Simulation summary

HfZrO4 (Pc), La on Zr's site, an ordered alloy, in its lowest form at each charge; DD-r2SCAN (remark: not checked against measurements); relaxation volume of the defect with charge -1, electron chemical potential at the VBM 13.8 Å³; relaxation volume (charge state -1, electron reservoir at the CBM) 11.6 Å³; sensitivity of the defect formation energy to biaxial tensile strain in the (001) plane, charge state -1, electron chemical potential at the VBM -265 meV/%; dE^f/dε under [100] uniaxial tension, charge state -1, EF = EV -49 meV/%